DFT results

Cs3AlF6 (I4/m) by HSE06 hybrid DFT → formation energy -3.3 eV/atom
silver bismuth telluride (AgBiTe₂) (R3̄m), starting from the R3̄m structure by vdW-DF3-opt2 (remark: doubtful: it includes the strain energy of another functional's geometry) → formation energy -0.1 eV/atom
CoTi₃Hf₃SeS (P6̄) by MACE-MPA-0 (machine-learned potential) → formation energy -0.7 eV/atom
alpha-P₃N₅ (C2/c) by PET-MAD-S 1.6 (machine-learned potential) → formation energy -0.4 eV/atom; vs lab value: P3N5 (phase not stated): formation enthalpy = -71.4 kcal/mol (298 K)
Ru-Ir-Ni compound Ru₇IrNi₂ (P3m1) by optB86b-vdW (remark: doubtful: it includes the strain energy of another functional's geometry) → formation energy 0.1 eV/atom
titanium niobium hafnium silicide (Ti₂NbHfSi₄) (Pmmm) by WC (remark: doubtful: it includes the strain energy of another functional's geometry) → formation energy -0.5 eV/atom
ZnNa₂GeTe₄ (I4̄) by PET-OMat-S (machine-learned potential) → formation energy -0.5 eV/atom
TaCu6Al5 (Cmmm) by r2SCAN meta-GGA → formation energy -0.1 eV/atom
Cu-Pd-Ti compound CuPdTi₂ (Pm) by rMS-RPBEl (remark: doubtful: it includes the strain energy of another functional's geometry) → formation energy -0.3 eV/atom
HfZr3SiC2 (Cmcm) by r2SCAN meta-GGA → formation energy -0.9 eV/atom
Mn4C2PSe (P-6m2) by MACE-MPA-0 (machine-learned potential) → formation energy -0.1 eV/atom
Y-Ni-Al-Sn compound YNiAl₄Sn₂ (R3̄m) by r2SCAN meta-GGA → formation energy -0.4 eV/atom
Fe-Ni compound Fe₃Ni (P4/mmm) by MS0 → formation energy 0.0 eV/atom
Be3CdZn3S7 (R3m) by HSE06 hybrid DFT (remark: doubtful: it includes the strain energy of another functional's geometry) → formation energy -0.9 eV/atom
tantalum tin selenide (TaSnSe₂) (P6₃/mmc) by DFT (PBEsol) → formation energy -0.7 eV/atom
ordered GaTe₀.₅S₀.₅ (P3̄m1), P3̄m1-ordered, unlike-pair fraction 17% by vdW-DF3-opt1 (remark: doubtful: it includes the strain energy of another functional's geometry) → formation energy -0.4 eV/atom
rubidium zinc phosphide (RbZn₄P₃) (R3̄m) by r2SCAN meta-GGA → formation energy -0.4 eV/atom
ordered Sc₂S₀.₅Te₂.₅ (C2/m) by MACE-MPA-0 (machine-learned potential) → formation energy -1.3 eV/atom
Zn-Ni-Au-Ga compound Zn₄NiAuGa₂ (P4/mmm) by r2SCAN meta-GGA → formation energy 0.0 eV/atom
Zn₂Cd₃STe₄ (R3m) by PET-OMAD-S (machine-learned potential) → formation energy -0.4 eV/atom
copper gallium sulfide (Cu₃GaS₆) (Cmmm) by MACE-MPA-0 (machine-learned potential) → formation energy -0.1 eV/atom
Zr₃SeTe₅ (P3m1) by MACE-MPA-0 (machine-learned potential) (remark: doubtful: it includes the strain energy of another functional's geometry) → formation energy -1.0 eV/atom
CoCa₂O₃Br (P4/nmm) by rVV10 → formation energy -2.3 eV/atom
SnTaSi₄CGe₅ (R3) by HSE06 hybrid DFT (remark: doubtful: it includes the strain energy of another functional's geometry) → formation energy 0.5 eV/atom